Calculated properties

* rhombohedral magnesium indium selenide [R3̄m, rhombohedral]: rVV10 volume per atom 28.3 Å^3/atom